Computed values

Task: estimate the r²SCAN+rVV10 result for a free-standing (11-20) film of 8 cation layers cut from hexagonal (P-3m1) La2O3 (indexed on a 3.9 × 3.9 × 6.1 Å cell, with 4 H2O taken up on each face per 41 Å² cell) (remark: not checked against measurements; some molecules are loosely bound and turn easily; sensitive to the arrangement of H).
Answer: ⟨q_Bader⟩ of cations in cation layer 7 (numbered from the higher-E_vac side) 2.10 e and ⟨q_Bader⟩ of cations in cation layer 8 (numbered from the higher-E_vac side) 2.16 e